Relaxed structures from a DFT study of the reaction PH3(g) + Cl* → PH2* + HCl(g) (exchange with a surface group; the two bonds swap partners) at a surface Si atom on Cl-covered Si(111)

They can include metastable forms, forms that only their symmetry keeps from distorting, and reference structures, such as a clean host or a free molecule. Many lattices were held, and may come from another functional. Learned potentials proposed many of the starting structures, and made any amorphous part.

A slab (9 Cl, 12 H, 1 P and 72 Si atoms), relaxed in r2SCAN+rVV10 with the first 27 atoms held:
94
Lattice="11.5311 0 0 -5.7655 9.9862 0 0 0 30" pbc="T T F"
H 0 0 6
H 3.844 0 6
H 7.687 0 6
H -1.922 3.329 6
H 1.922 3.329 6
H 5.765 3.329 6
H -3.844 6.657 6
H 0 6.657 6
H 3.844 6.657 6
Si 0 0 7.49
Si 3.844 0 7.49
Si 7.687 0 7.49
Si -1.922 3.329 7.49
Si 1.922 3.329 7.49
Si 5.765 3.329 7.49
Si -3.844 6.657 7.49
Si 0 6.657 7.49
Si 3.844 6.657 7.49
Si 0 2.219 8.275
Si 3.844 2.219 8.275
Si 7.687 2.219 8.275
Si -1.922 5.548 8.275
Si 1.922 5.548 8.275
Si 5.766 5.548 8.275
Si -3.844 8.877 8.275
Si 0 8.877 8.275
Si 3.844 8.877 8.275
Si 0 2.218 10.622
Si 3.844 2.218 10.622
Si 7.688 2.218 10.622
Si -1.922 5.547 10.623
Si 1.923 5.547 10.623
Si 5.766 5.548 10.622
Si -3.843 8.876 10.622
Si 0 8.876 10.622
Si 3.844 8.876 10.622
Si 1.923 1.108 11.406
Si 5.766 1.108 11.406
Si 9.61 1.108 11.406
Si 0.001 4.436 11.406
Si 3.845 4.437 11.406
Si 7.688 4.437 11.406
Si -1.921 7.766 11.406
Si 1.923 7.766 11.406
Si 5.766 7.766 11.406
Si 1.924 1.107 13.757
Si 5.767 1.107 13.758
Si 9.611 1.107 13.757
Si 0.001 4.435 13.756
Si 3.846 4.435 13.757
Si 7.688 4.436 13.758
Si -1.921 7.765 13.757
Si 1.923 7.765 13.756
Si 5.767 7.765 13.757
Si -1.92 3.326 14.541
Si 1.925 3.325 14.539
Si 5.768 3.325 14.544
Si -3.842 6.655 14.542
Si 0.001 6.654 14.538
Si 3.846 6.654 14.54
Si -5.763 9.983 14.541
Si -1.919 9.983 14.543
Si 1.924 9.983 14.542
Si 1.924 3.323 16.893
Si 5.767 3.324 16.898
Si 9.611 3.324 16.895
Si 0.001 6.653 16.891
Si 3.845 6.652 16.893
Si 7.689 6.653 16.896
Si -5.763 9.981 16.894
Si -1.919 9.982 16.898
Si 1.924 9.982 16.896
Si 0.002 2.214 17.662
Si 3.845 2.215 17.666
Si 7.69 2.214 17.665
Si -1.92 5.543 17.662
Si 1.923 5.542 17.658
Si 5.767 5.544 17.664
Si -3.841 8.871 17.665
Si 0.004 8.87 17.664
Si 3.847 8.871 17.661
Cl 0.004 2.216 19.722
Cl 3.841 2.218 19.727
Cl 7.691 2.215 19.726
Cl -1.914 5.546 19.722
Cl 1.916 5.543 19.72
Cl 5.759 5.555 19.725
Cl -3.845 8.87 19.725
Cl 0.005 8.861 19.725
Cl 3.854 8.867 19.722
H 2.674 7.181 22.338
H 3.723 5.414 22.389
P 3.912 6.736 22.871
H 3.34 6.433 24.135

A slab (9 Cl, 12 H, 1 P and 72 Si atoms), relaxed in r2SCAN+rVV10 with the first 27 atoms held:
94
Lattice="11.5311 0 0 -5.7655 9.9862 0 0 0 30" pbc="T T F"
H 0 0 6
H 3.844 0 6
H 7.687 0 6
H -1.922 3.329 6
H 1.922 3.329 6
H 5.765 3.329 6
H -3.844 6.657 6
H 0 6.657 6
H 3.844 6.657 6
Si 0 0 7.49
Si 3.844 0 7.49
Si 7.687 0 7.49
Si -1.922 3.329 7.49
Si 1.922 3.329 7.49
Si 5.765 3.329 7.49
Si -3.844 6.657 7.49
Si 0 6.657 7.49
Si 3.844 6.657 7.49
Si 0 2.219 8.275
Si 3.844 2.219 8.275
Si 7.687 2.219 8.275
Si -1.922 5.548 8.275
Si 1.922 5.548 8.275
Si 5.766 5.548 8.275
Si -3.844 8.877 8.275
Si 0 8.877 8.275
Si 3.844 8.877 8.275
Si 0.001 2.219 10.622
Si 3.844 2.219 10.622
Si 7.688 2.219 10.622
Si -1.921 5.547 10.623
Si 1.923 5.547 10.623
Si 5.766 5.548 10.622
Si -3.843 8.876 10.622
Si 0.001 8.877 10.623
Si 3.845 8.877 10.622
Si 1.923 1.109 11.406
Si 5.766 1.109 11.406
Si 9.611 1.109 11.406
Si 0.002 4.437 11.406
Si 3.846 4.437 11.406
Si 7.689 4.438 11.407
Si -1.921 7.766 11.407
Si 1.924 7.766 11.406
Si 5.767 7.767 11.406
Si 1.925 1.108 13.757
Si 5.768 1.109 13.757
Si 9.613 1.109 13.757
Si 0.004 4.436 13.757
Si 3.848 4.436 13.757
Si 7.691 4.437 13.758
Si -1.919 7.766 13.758
Si 1.926 7.766 13.756
Si 5.77 7.767 13.757
Si 0.004 -0.001 14.542
Si -1.918 3.328 14.543
Si 1.926 3.327 14.541
Si 5.77 3.327 14.544
Si -3.84 6.655 14.543
Si 0.005 6.656 14.54
Si 3.848 6.656 14.54
Si -1.918 9.985 14.542
Si 1.925 9.985 14.539
Si 0.006 0 16.895
Si 3.849 0 16.896
Si -1.919 3.327 16.898
Si 1.927 3.329 16.896
Si 5.77 3.327 16.899
Si -3.839 6.656 16.898
Si 0.004 6.657 16.893
Si 3.85 6.656 16.893
Si 1.926 9.985 16.892
Si 0.005 2.219 17.665
Si 3.848 2.218 17.666
Si 7.692 2.216 17.668
Si -1.915 5.547 17.664
Si 1.927 5.548 17.661
Si 5.77 5.546 17.666
Si -3.838 8.876 17.664
Si 0.005 8.875 17.662
Si 3.849 8.875 17.659
Cl 0.005 2.22 19.725
Cl 3.844 2.218 19.727
Cl 7.69 2.205 19.727
Cl 5.766 5.547 19.728
Cl -1.906 5.552 19.726
Cl 1.924 5.555 19.723
Cl -3.838 8.875 19.724
Cl 0.012 8.871 19.722
Cl 3.84 8.876 19.72
H 0.915 7.067 22.432
H 2.974 7.133 22.415
P 1.92 7.976 22.857
H 1.95 7.449 24.175

A slab (8 Cl, 11 H, 1 P and 72 Si atoms), relaxed in r2SCAN+rVV10 with the first 27 atoms held:
92
Lattice="11.5311 0 0 -5.7655 9.9862 0 0 0 30" pbc="T T F"
H 0 0 6
H 3.844 0 6
H 7.687 0 6
H -1.922 3.329 6
H 1.922 3.329 6
H 5.765 3.329 6
H -3.844 6.657 6
H 0 6.657 6
H 3.844 6.657 6
Si 0 0 7.49
Si 3.844 0 7.49
Si 7.687 0 7.49
Si -1.922 3.329 7.49
Si 1.922 3.329 7.49
Si 5.765 3.329 7.49
Si -3.844 6.657 7.49
Si 0 6.657 7.49
Si 3.844 6.657 7.49
Si 0 2.219 8.275
Si 3.844 2.219 8.275
Si 7.687 2.219 8.275
Si -1.922 5.548 8.275
Si 1.922 5.548 8.275
Si 5.766 5.548 8.275
Si -3.844 8.877 8.275
Si 0 8.877 8.275
Si 3.844 8.877 8.275
Si 0.001 2.216 10.622
Si 3.846 2.217 10.623
Si 7.688 2.217 10.621
Si -1.921 5.544 10.623
Si 1.924 5.545 10.622
Si 5.766 5.546 10.622
Si -3.842 8.875 10.624
Si 0.002 8.873 10.623
Si 3.845 8.874 10.622
Si 1.924 1.108 11.406
Si 5.768 1.105 11.405
Si 9.61 1.107 11.405
Si 0.002 4.435 11.408
Si 3.846 4.436 11.41
Si 7.688 4.435 11.404
Si -1.918 7.763 11.406
Si 1.925 7.764 11.409
Si 5.765 7.764 11.406
Si 1.925 1.11 13.757
Si 5.769 1.105 13.756
Si 9.609 1.104 13.756
Si 0.004 4.433 13.761
Si 3.844 4.439 13.762
Si 7.689 4.433 13.756
Si -1.916 7.761 13.756
Si 1.925 7.759 13.761
Si 5.764 7.763 13.757
Si 5.767 3.325 14.542
Si 9.611 3.323 14.541
Si -3.842 6.654 14.532
Si 0.004 6.651 14.55
Si -5.761 9.983 14.534
Si -1.92 9.981 14.536
Si 1.924 9.979 14.54
Si 1.925 3.326 14.552
Si 3.847 6.654 14.56
Si 1.921 3.341 16.908
Si 5.768 3.323 16.897
Si 9.61 3.322 16.895
Si 0.015 6.635 16.905
Si 3.827 6.64 16.921
Si -3.841 6.652 16.883
Si -5.76 9.98 16.884
Si -1.92 9.978 16.888
Si 1.924 9.977 16.895
Si 0.004 2.21 17.658
Si 3.843 2.211 17.656
Si 7.689 2.21 17.662
Si -1.924 5.543 17.658
Si 5.771 5.546 17.658
Si -3.84 8.869 17.657
Si 0.001 8.861 17.653
Si 3.853 8.871 17.658
Si 1.919 5.538 17.751
Cl 0.004 2.195 19.723
Cl 3.859 2.173 19.724
Cl 7.689 2.211 19.724
Cl -1.959 5.546 19.72
Cl 5.82 5.554 19.726
Cl -3.841 8.874 19.719
Cl -0.004 8.863 19.721
Cl 3.884 8.931 19.726
P 1.76 5.454 20.012
H 3.076 4.94 20.156
H 2.184 6.801 20.162

A slab (9 Cl, 12 H, 1 P and 72 Si atoms), relaxed in r2SCAN+rVV10 with the first 27 atoms held:
94
Lattice="11.5311 0 0 -5.7655 9.9862 0 0 0 30" pbc="T T F"
H 0 0 6
H 3.844 0 6
H 7.687 0 6
H -1.922 3.329 6
H 1.922 3.329 6
H 5.765 3.329 6
H -3.844 6.657 6
H 0 6.657 6
H 3.844 6.657 6
Si 0 0 7.49
Si 3.844 0 7.49
Si 7.687 0 7.49
Si -1.922 3.329 7.49
Si 1.922 3.329 7.49
Si 5.765 3.329 7.49
Si -3.844 6.657 7.49
Si 0 6.657 7.49
Si 3.844 6.657 7.49
Si 0 2.219 8.275
Si 3.844 2.219 8.275
Si 7.687 2.219 8.275
Si -1.922 5.548 8.275
Si 1.922 5.548 8.275
Si 5.766 5.548 8.275
Si -3.844 8.877 8.275
Si 0 8.877 8.275
Si 3.844 8.877 8.275
Si 0 2.217 10.622
Si 3.844 2.217 10.623
Si 7.688 2.217 10.622
Si -1.922 5.545 10.623
Si 1.923 5.545 10.623
Si 5.766 5.547 10.622
Si -3.843 8.875 10.622
Si 0.001 8.874 10.623
Si 3.844 8.875 10.622
Si 1.922 1.107 11.407
Si 5.766 1.106 11.406
Si 9.61 1.107 11.406
Si 0.001 4.435 11.406
Si 3.845 4.436 11.406
Si 7.688 4.436 11.406
Si -1.921 7.764 11.406
Si 1.924 7.764 11.406
Si 5.766 7.766 11.407
Si 1.923 1.105 13.759
Si 5.766 1.104 13.757
Si 9.611 1.104 13.757
Si 0.001 4.433 13.757
Si 3.845 4.434 13.758
Si 7.688 4.433 13.757
Si -1.921 7.762 13.757
Si 1.924 7.762 13.757
Si 5.766 7.764 13.758
Si 1.924 3.324 14.542
Si 5.767 3.323 14.543
Si 9.61 3.323 14.54
Si 0.002 6.652 14.54
Si 3.846 6.652 14.543
Si 7.689 6.652 14.541
Si -5.764 9.981 14.545
Si -1.92 9.981 14.542
Si 1.923 9.98 14.541
Si 1.924 3.323 16.897
Si 5.767 3.321 16.897
Si 9.61 3.32 16.894
Si 3.844 6.65 16.897
Si 7.687 6.65 16.895
Si 0 6.651 16.893
Si -1.92 9.979 16.897
Si 1.922 9.977 16.895
Si 5.767 9.978 16.9
Si 0.002 2.213 17.665
Si 3.845 2.212 17.665
Si 7.689 2.21 17.664
Si -1.922 5.539 17.658
Si 1.921 5.541 17.665
Si 5.766 5.54 17.665
Si -3.841 8.868 17.666
Si 0.001 8.869 17.665
Si 3.844 8.868 17.667
Cl 0.001 2.219 19.726
Cl 3.845 2.212 19.726
Cl 7.688 2.207 19.724
Cl -1.92 5.54 19.719
Cl 5.768 5.544 19.726
Cl 1.914 5.552 19.726
Cl -3.835 8.865 19.728
Cl 0.004 8.862 19.725
Cl 3.838 8.868 19.727
H -0.159 5.687 22.306
H -1.571 7.179 22.373
P -0.268 6.973 22.896
H -0.766 6.446 24.117

A slab (9 Cl, 12 H, 1 P and 72 Si atoms), relaxed in r2SCAN+rVV10 with the first 27 atoms held:
94
Lattice="11.5311 0 0 -5.7655 9.9862 0 0 0 30" pbc="T T F"
H 0 0 6
H 3.844 0 6
H 7.687 0 6
H -1.922 3.329 6
H 1.922 3.329 6
H 5.765 3.329 6
H -3.844 6.657 6
H 0 6.657 6
H 3.844 6.657 6
Si 0 0 7.49
Si 3.844 0 7.49
Si 7.687 0 7.49
Si -1.922 3.329 7.49
Si 1.922 3.329 7.49
Si 5.765 3.329 7.49
Si -3.844 6.657 7.49
Si 0 6.657 7.49
Si 3.844 6.657 7.49
Si 0 2.219 8.275
Si 3.844 2.219 8.275
Si 7.687 2.219 8.275
Si -1.922 5.548 8.275
Si 1.922 5.548 8.275
Si 5.766 5.548 8.275
Si -3.844 8.877 8.275
Si 0 8.877 8.275
Si 3.844 8.877 8.275
Si 0.001 2.218 10.622
Si 3.845 2.218 10.622
Si 7.688 2.218 10.622
Si -1.921 5.547 10.622
Si 1.923 5.547 10.623
Si 5.767 5.548 10.622
Si -3.843 8.876 10.622
Si 0.001 8.875 10.622
Si 3.845 8.876 10.622
Si 1.923 1.108 11.406
Si 5.767 1.108 11.406
Si 9.611 1.108 11.407
Si 0.002 4.436 11.406
Si 3.846 4.437 11.405
Si 7.689 4.437 11.406
Si -1.92 7.766 11.406
Si 1.924 7.766 11.406
Si 5.767 7.767 11.406
Si 1.925 1.106 13.758
Si 5.769 1.106 13.757
Si 9.612 1.107 13.759
Si 0.003 4.435 13.757
Si 3.848 4.435 13.756
Si 7.691 4.436 13.757
Si -1.919 7.764 13.756
Si 1.925 7.765 13.757
Si 5.769 7.765 13.758
Si -1.918 3.326 14.542
Si 1.926 3.326 14.539
Si 5.77 3.325 14.541
Si -3.84 6.655 14.542
Si 0.004 6.654 14.541
Si 3.848 6.654 14.54
Si -5.762 9.984 14.544
Si -1.918 9.982 14.541
Si 1.925 9.983 14.543
Si -1.918 3.326 16.897
Si 1.926 3.326 16.893
Si 5.77 3.325 16.894
Si -3.839 6.654 16.896
Si 0.003 6.654 16.895
Si 3.847 6.654 16.893
Si -5.762 9.982 16.899
Si -1.917 9.981 16.895
Si 1.926 9.982 16.898
Si 0.006 2.216 17.664
Si 3.848 2.215 17.659
Si 7.692 2.215 17.665
Si -1.918 5.544 17.665
Si 1.926 5.544 17.662
Si 5.769 5.545 17.662
Si -3.839 8.873 17.665
Si 0.005 8.873 17.665
Si 3.848 8.871 17.667
Cl 0.01 2.224 19.725
Cl 3.848 2.218 19.72
Cl 7.687 2.218 19.726
Cl -1.916 5.55 19.725
Cl 1.925 5.548 19.723
Cl 5.764 5.547 19.722
Cl -3.836 8.872 19.726
Cl 0.002 8.87 19.726
Cl 3.846 8.863 19.726
H 4.768 3.928 22.279
H 2.736 3.652 22.372
P 3.665 4.61 22.854
H 3.811 3.95 24.102
